β-PbF2(111) surface, reaction Pb* + 2 F* + CH4(g) → Pb vacancy + PbF(CH3)(g) + HF(g) at a top Pb atom (originally bonded to 7 F), cell area 1.35 nm² / ωB97M-V//r2SCAN+rVV10 (remark: r2SCAN+rVV10 missed its lab check on which materials etch; the vacancy's form may be peculiar to r2SCAN+rVV10) / overall reaction energy per atom removed 4.39 eV